Computed values

| formula | symmetry | case | theory | remark | result |
|---|---|---|---|---|---|
| 4H-SiC | - | (O(i)–N(C)) defect complex, 4H polytype, charge -1, on the C site with 4 Si at 1.89 Å, atom: Si with 1 O at 1.69 Å, 3 C at 1.92 to 1.94 Å and 1 N at 2.07 Å, 1.7 Å from the defect | HSE06 ΔSCF on r2SCAN geometries | such values missed their lab check; the frozen core may make Si's shifts 10 to 20% too large | Si 2p core-level shift relative to the same site in the perfect crystal 0.06 eV; Si 2p BE shift referenced to the mean over Si sites in the pristine host 0.08 eV |
| β-Si3N4 | P63/m | Re on Si's site, net spin 0 μB at charge -1 and 1 μB at charge -2, in a metastable form at charge -1 | HSE06 | one charge is never the lowest (negative U); such values missed their lab check | spectral width of the emission at T = 0 K (e⁻ capture, initial q = -1) 0.50 eV; photoluminescence linewidth at 0 K for recombination of a valence-band hole with the defect in charge state -2 0.51 eV |